Simulation summary

When Sc2O (I41/amd) is calculated with r²SCAN+rVV10, from the optical spectrum, the Drude plasma frequency is 2.64 eV.